First-principles data

VMnRuZn (F-43m), Mo substituting for Ru, 1 in 8 / GGA-PBEsol (remark: doubtful) / unit-cell parameter a 5.889 Å / mean dopant-site bond length (CN = 8) 2.567 Å / change in average atomic volume 1.011 %